{"formula": "KPrTe2(0001) with a NiSb2(110) overlayer", "xc": "r²SCAN+rVV10", "remark": "this method failed a lab check: work of separation", "ideal work of separation [J/m²]": 0.43}
{"formula": "interface between crystalline Nb3MoN4 and a-HfO2, with 2 O/nm² at the interface", "xc": "r2SCAN meta-GGA", "remark": "a learned potential made the glass; this method failed its lab check", "WF_eff [eV]": 4.293}
{"formula": "Ni3Sn4(100) with a LaRu2(100) overlayer", "xc": "r²SCAN+rVV10", "minimum distance across the interface d_min [Å]": 2.46}
{"formula": "largely disordered PtY on amorphous Al2O3 with 2 O/nm² between them", "xc": "r²SCAN with HSE06 band edges", "remark": "a learned potential made the glass; doubtful", "Schottky barrier height for holes [eV]": 5.001}